TiTaAl6 [P4/mmm], neutral vacant tantalum site (VTa), 32-atom host supercell, chemical potentials taken from the elemental phases by MACE-MPA-0 (machine-learned potential) → defect formation energy 1.82 eV